Formula  Space group  Theory  Remark  Result
Sc2S3-type Lu2Se3  -  r2SCAN+rVV10  -  calculated VBM–CBM gap 1.51 eV
rhombohedral KMnNO4  R-3  r2SCAN+U  -  largest atom-resolved magnetic moment 4.11 μ_B; saturation magnetization 0.00 T; energy gain of the FM state over the most stable alternative spin configuration -108 meV per magnetic atom
orthorhombic Ba8Co8O23  Amm2  r2SCAN meta-GGA  the magnetic order is undecided  total magnetic moment per atom 0.06 Bohr magnetons per atom
tetragonal CsAg2As  I4_1/amd  r2SCAN+rVV10  -  volume per atom 33.8 Å³/atom